Calculated properties

Crystal  Symmetry  System  Functional  Remark  Result
hexagonal ZrWC₂ (zirconium tungsten carbide)  P6̄m2  (112̄0) slab, 9.1 Å film  optB88-vdW  doubtful: it includes the strain energy of another functional's geometry  specific surface energy 2.71 J/m²
Sn3Ge2SiN8  C2/m  Sb substituting for Sn (6-fold site), 1 in 6  PBEsol  -  lattice parameter a 10.40 Å; b 6.061 Å; c-axis lattice parameter 6.089 Å; mean distance between the dopant and its 6 nearest neighbours 2.105 Å; ΔV_atom/V_atom 0.804 %
magnesia (MgO)  -  (001)-oriented slab, about 8 Å thick  HSE06  -  VBM depth below vacuum 6.30 eV
LaYAl2O6  Imm2  neutral Y-on-La antisite, 60-atom cell, from the pure elements  r²SCAN  -  energy of formation -0.06 eV